Calculated properties

Formula	Symmetry	Case	Functional	Remark	Formation energy from the elements [eV atom⁻¹]
tetragonal Sc6RuCo	I4/mmm	-	r²SCAN	doubtful	-0.27
orthorhombic Sc6Ru4Ir	Imm2	-	r²SCAN	-	-0.63
monoclinic NbWMoSe6	Cm	two-dimensional crystal, thickness 1 layer	r2SCAN+D3(BJ)-ATM	-	-0.71
monoclinic In2Al3GaP4As2	C2	-	GGA-PBEsol	-	-0.38
monoclinic Ca2Co5Ge4	C2/m	-	PET-OMat-S (machine-learned potential)	-	-0.34
monoclinic Zn4P2SbAs5	Cm	-	PET-OMAD-S (machine-learned potential)	-	-0.03
InAlPSb	Cc	-	SCAN	doubtful: it includes the strain energy of another functional's geometry	-0.34
orthorhombic MnCo2NiPt4	Fmm2	-	r²SCAN	-	-0.27
monoclinic BaAs3	C2/m	-	r²SCAN	-	-0.79
trigonal Na2ReI6	P-31m	-	r²SCAN	not the ground state; doubtful: it includes the strain energy of another functional's geometry	-0.84
Hf2Cu2GeSiBiSb	I212121	-	GGA-PBEsol	-	-0.25
CuCd2GaTe2S2	C2	-	HSE	-	-0.57
tetragonal LaRhNiSnSb	P4/nmm	-	SevenNet-l3i5 (machine-learned potential)	-	-0.76
triclinic Cu4Zn2Ge2S4TeSe3	P1	-	PET-OMAD-S (machine-learned potential)	-	-0.38
orthorhombic In2BiSe4	Imma	-	HSE	doubtful: it includes the strain energy of another functional's geometry	-0.46
monoclinic Si2C	P2/m	-	HSE	doubtful: it includes the strain energy of another functional's geometry	0.18